First-principles data

| compound | symmetry | method | remark | mixing enthalpy with respect to I-42d CuInS2 and I-42d AgInS2 [meV per atom] |
|---|---|---|---|---|
| CuAgIn2S4 (copper silver indium sulfide) | I-4 | B1WC | doubtful: it includes the strain energy of another functional's geometry | 5.476 |